Calculated properties

crystal; space group; case; functional; result; experiment
orthorhombic Cd2HgTe3; Cmc2_1, no. 36; (110)-oriented surface, slab thickness = 13.8 Å; HSE06; computed smallest valence-to-conduction band gap at the same k-point 1.746 eV; -
monoclinic Si (elemental silicon); P2_1/m, no. 11; (001)-oriented surface, 15.7 Å slab, dangling bonds saturated with H; HSE06; "computed smallest valence-to-conduction band gap at the same k-point 0.883 eV; surface formation energy with respect to the bulk and H2 molecules 0.101 J/m2"; bulk Si (phase not stated): smallest direct gap 3.4 eV (4 K)
hexagonal ZnMoN2; P6_3/mmc, no. 194; -; r2SCAN+rVV10; computed smallest valence-to-conduction band gap at the same k-point 1.753 eV; -
tetragonal Cs2N3Br; P4/mbm, no. 127; (100)-oriented surface, slab thickness = 6.3 Å; HSE06; computed smallest valence-to-conduction band gap at the same k-point 4.796 eV; -